Simulation summary

trigonal Bi7AsSe4 (P3m1), V_Se[0] center (site 1 of 4), 36-atom host supercell, chemical potentials taken from the elemental phases / PBE / formation energy E_f 0.47 eV
SnSiGe2 (R3m), neutral Ge vacancy (next to 3 Si and 1 Sn), 28-atom cell, from the pure elements / PET-OMAD-S (machine-learned potential) / formation energy E_f 1.32 eV
ZrOSe (P4/nmm), neutral H interstitial, 24-atom cell, from the pure elements / PBEsol / formation energy E_f 1.79 eV
LiMg14Sn (Amm2), neutral Mg vacancy (site 6 of 7), 32-atom cell, from the pure elements / PBE (remark: doubtful: it includes the strain energy of another functional's geometry) / formation energy E_f 0.66 eV